| Compound | Space group | Method | Result |
|---|---|---|---|
| Hg2BrCl | I4mm, No. 107 | r2SCAN+rVV10 | density 7.55 g/cm³; energy above competing phases 3 meV/atom; cohesive energy 1.68 eV/atom |
| SmGaGe | I41md, No. 109 | r2SCAN | density 7.59 g/cm³; energy above competing phases 13 meV/atom; states at Fermi level 0.22 per eV per atom |